Simulation summary

| Compound | Case | Theory | Thermopower magnitude at an electron density of 10¹⁸ cm⁻³ from the same model [μV K⁻¹] | Conduction-band density-of-states mass from the HSE06 band structure [m_e] |
|---|---|---|---|---|
| 3R-tungsten(IV) selenide | carriers: electrons | PBEsol, with HSE06's band energies | 430 | 1.08 |